Simulation summary

monoclinic Ta₆S, T = 600 K; DFT-r2SCAN; upper cut-off frequency enclosing 50% of the integrated spectral thermal conductivity κ(ω): 49 1/cm; upper cut-off frequency enclosing 90% of the integrated spectral thermal conductivity κ(ω): 143 1/cm
β-Ag₂HgI₄, holes; r2SCAN with spin–orbit coupling; maximum power factor divided by relaxation time at room temperature: 7.2 ×10¹⁰ W/(m K² s); maximum power factor divided by relaxation time at 600 K: 20 ×10¹⁰ W/(m K² s); maximum power factor divided by relaxation time at 900 K: 33 ×10¹⁰ W/(m K² s)
AlCrO₃ in R3̄, T = 300 K; r2SCAN+U; κL along a: 32 W/(m K); lattice thermal conductivity along the b axis: 32 W/(m K); LTC along the c-axis: 34 W/(m K)
SrGeSe₂ in Pmc2₁; r2SCAN and r2SCAN+rVV10; largest component of the Pockels tensor: 5.78 pm/V; maximum electro-optic figure of merit n³r: 177 pm/V; max. EO figure of merit n³r/εr (εr parallel to the field): 7.62 pm/V
Ca4GeSe5 in I4; r2SCAN+rVV10; max. phonon frequency: 259 1/cm; zone-center wavenumber νLO of the highest longitudinal mode: 259 1/cm; mean vibrational frequency: 145 1/cm; Debye characteristic temperature from the first moment of the phonon spectrum: 277 K; largest gap in the phonon spectrum: 0 1/cm; zero-point energy: 26.9 meV per atom
CaCdGe in P6̄2m; HSE06 with spin–orbit coupling; Seebeck coefficient Sa of the undoped material at room temperature: -1 μV K⁻¹; Seebeck coefficient Sa of the undoped material at 600 K: -58 μV K⁻¹; Seebeck coefficient Sa of the undoped material at 900 K: -86 μV K⁻¹; intrinsic Scc(300 K): -14 μV K⁻¹; intrinsic Scc(600 K): -41 μV K⁻¹; intrinsic Scc(900 K): -57 μV K⁻¹
SnGeSe₄ in P4̄2c, T = 300 K; r2SCAN+rVV10; cubic-to-harmonic force ratio in percent at classical thermal displacements: 18; four-phonon share of heat-carrying phonon scattering in per cent: 14; Wigner coherence term as a percentage of total κL: 8
BaSrBi₂O₆ in P2₁, electrons; HSE06 with spin–orbit coupling; S at carrier concentration 1e+18 cm⁻³ and T = 600 K: -474 μV K⁻¹; S at carrier concentration 1e+19 cm⁻³ and T = 600 K: -283 μV K⁻¹; S at carrier concentration 1e+20 cm⁻³ and T = 600 K: -142 μV K⁻¹; S at carrier concentration 1e+21 cm⁻³ and T = 600 K: -58 μV K⁻¹
MgZnMnO₄ in Imma, T = 300 K; r2SCAN+U; cubic-to-harmonic force ratio in percent at classical thermal displacements: 15; four-phonon share of heat-carrying phonon scattering in per cent: 5; Wigner coherence term as a percentage of total κL: 2
RbInW₂O₈ in P3̄m1, electrons; HSE06 with spin–orbit coupling (remark: The electrons are so heavy that they may hop rather than move in bands, which the calculation assumes); S at carrier concentration 1e+18 cm⁻³ and T = 300 K: -765 μV K⁻¹; S at carrier concentration 1e+19 cm⁻³ and T = 300 K: -567 μV K⁻¹; S at carrier concentration 1e+20 cm⁻³ and T = 300 K: -368 μV K⁻¹; S at carrier concentration 1e+21 cm⁻³ and T = 300 K: -166 μV K⁻¹
BiScS₂ in P1; r2SCAN+rVV10 and r2SCAN; maximum e33 over all directions: 1.69 C/m2; absolute value of the hydrostatic piezoelectric modulus dh: 16.4 pC/N; maximum thickness-mode electromechanical coupling coefficient k_t²: 10.8 %; largest thickness-shear coupling k²: 16.7 %; maximum effective transverse piezoelectric stress constant of a clamped thin film: 0.92 C/m2; highest piezoelectric harvester figure of merit: 3.9 GPa
TlIn₃S₅ in C2/m, electrons; r2SCAN with spin–orbit coupling; S at carrier concentration 1e+18 cm⁻³ and T = 300 K: -518 μV K⁻¹; S at carrier concentration 1e+19 cm⁻³ and T = 300 K: -324 μV K⁻¹; S at carrier concentration 1e+20 cm⁻³ and T = 300 K: -155 μV K⁻¹; S at carrier concentration 1e+21 cm⁻³ and T = 300 K: -54 μV K⁻¹
Y₂IrAl₄Ge₂ in I4/mmm; PBEsol with spin–orbit coupling; a-axis resistivity at room temperature: 19 μΩ-cm; electrical resistivity along the c axis at room temperature: 69 μΩ-cm
rock-salt ThC in Fm3̄m; DFT-r2SCAN; DOS at EF with SOC: 0.53 per eV per atom
cubic Laves phase LaMg₂; DFT-r2SCAN; total e–ph coupling constant: 0.55; Σλ_ν/λ for the three lowest phonon branches (ν = 1–3): 49 %; SC transition temperature (Tc): 0.97 K; Tc (anisotropic): 1.0 K; critical temperature Tc estimated with McMillan's equation: 1.1 K; Allen–Dynes Tc: 1.1 K; vs experimental value: superconducting temperature 1.05 K (C15)
BCl₃ in P6₃/m; r2SCAN+rVV10; 1D u_rms(B) at 298 K: 0.186 Å; 1D u_rms(Cl) at 298 K: 0.223 Å
molybdenite (MoS₂) in P6₃/mmc; r2SCAN with spin–orbit coupling (remark: The undoped crystal's own electrons and holes change the coefficient by 10 μV/K or more up to 10¹⁸ per cm³ at 900 K, and the second set's often at heavier doping and lower temperature too. Those values hang on the gap, and on giving electrons and holes the same relaxation time. r2SCAN usually makes a gap too narrow. HSE06 gives these bands a gap of 1.46 eV); 600 K conductivity-to-relaxation-time ratio (undoped): 0.00049 ×10¹⁸ per Ω m s; 900 K conductivity-to-relaxation-time ratio (undoped): 0.024 ×10¹⁸ per Ω m s
AgInTe2 in Pna21; r2SCAN and r2SCAN+rVV10; static dielectric constant κ: 11; vs experimental value: AgInTe2 (I-42d): static permittivity 8.1 (300 K, E perpendicular to [111])
LiUN₂ in I4₁/amd; DFT-r2SCAN; 1D u_rms(Li) at 0 K: 0.091 Å; 1D u_rms(U) at 0 K: 0.025 Å; 1D u_rms(N) at 0 K: 0.060 Å
Y₅Mo₂O₁₂ in Pmn2₁, T = 600 K; r2SCAN+U; cubic-to-harmonic force ratio in percent at classical thermal displacements: 22; four-phonon share of heat-carrying phonon scattering in per cent: 10; Wigner coherence term as a percentage of total κL: 33
Sc₂TeS₂ in Immm, holes; r2SCAN with spin–orbit coupling (remark: The undoped crystal's own electrons and holes change the coefficient by 10 μV/K or more up to 10¹⁸ per cm³ at 900 K, and the second set's often at heavier doping and lower temperature too. Those values hang on the gap, and on giving electrons and holes the same relaxation time. r2SCAN usually makes a gap too narrow. HSE06 gives these bands a gap of 1.43 eV); S at carrier concentration 1e+18 cm⁻³ and T = 600 K: 480 μV K⁻¹; S at carrier concentration 1e+19 cm⁻³ and T = 600 K: 287 μV K⁻¹; S at carrier concentration 1e+20 cm⁻³ and T = 600 K: 134 μV K⁻¹; S at carrier concentration 1e+21 cm⁻³ and T = 600 K: 76 μV K⁻¹
CuZnSnO₄ in Imma; DFT-r2SCAN; average volume per atom: 12 A^3/atom
Cs₂KRhF₆ in Fm3̄m; DFT-r2SCAN; max. phonon frequency: 549 1/cm; zone-center wavenumber νLO of the highest longitudinal mode: 549 1/cm; mean vibrational frequency: 214 1/cm; Debye characteristic temperature from the first moment of the phonon spectrum: 411 K; largest gap in the phonon spectrum: 215 1/cm; zero-point energy: 39.8 meV per atom
SrSiAs2 in I-42d; r2SCAN+rVV10 and r2SCAN (remark: signs depend on the cell's orientation); piezoelectric stress coefficient e14: 0.33 C/m2; piezoelectric stress coefficient e36: 1.71 C/m2
WMoSe₄ in P6̄m2, electrons; r2SCAN with spin–orbit coupling (remark: The undoped crystal's own electrons and holes change the coefficient by 10 μV/K or more up to 10¹⁸ per cm³ at 900 K, and the second set's often at heavier doping and lower temperature too. Those values hang on the gap, and on giving electrons and holes the same relaxation time. r2SCAN usually makes a gap too narrow. HSE06 gives these bands a gap of 1.27 eV); S at carrier concentration 1e+18 cm⁻³ and T = 600 K: -698 μV K⁻¹; S at carrier concentration 1e+19 cm⁻³ and T = 600 K: -500 μV K⁻¹; S at carrier concentration 1e+20 cm⁻³ and T = 600 K: -305 μV K⁻¹; S at carrier concentration 1e+21 cm⁻³ and T = 600 K: -126 μV K⁻¹
Ca3ScRhO6 in R-3c, at 300 K; DFT-r2SCAN; median group velocity of heat-carrying phonons along the direction of lowest thermal conductivity: 2.5 km s⁻¹; median lifetime of heat-carrying phonons along the direction of lowest thermal conductivity: 3.4 ps
InGeF₇ in P2₁; DFT-r2SCAN (remark: signs depend on the cell's orientation); r22 Pockels coefficient: -0.01 pm/V; r43 Pockels coefficient: -0.01 pm/V
Sc₄GeTe₄ in C2/m, T = 600 K; r2SCAN+rVV10; upper cut-off frequency enclosing 50% of the integrated spectral thermal conductivity κ(ω): 44 1/cm; upper cut-off frequency enclosing 90% of the integrated spectral thermal conductivity κ(ω): 101 1/cm
Y₆NiSi₂S₁₄ in P3; DFT-r2SCAN; rms displacement of S along c at 298 K: 0.090 Å; square root of the mean-square displacement (MSD) of S along an axis normal to c at 298 K: 0.087 Å
SbO(AsO₄) in C2/c, T = 300 K; DFT-r2SCAN; median mean free path of heat-carrying phonons: 53 nm; median group velocity vg of the heat carriers: 3.2 km s⁻¹; median τ of heat-carrying phonons: 14 ps
HfZrO4 in P21; DFT-r2SCAN; constant-volume specific heat capacity at 298 K: 0.338 J/g·K
BiSbTe₂S in R3m; r2SCAN+rVV10 and r2SCAN; electron polaron coupling constant α: 0.306; electron polaron binding energy Ep: 6.3 meV; electron polaron effective mass: 0.11 m_e; Fröhlich coupling constant α for holes: 0.407; hole polaron stabilization energy: 8.4 meV; polaron mass for holes: 0.21 m_e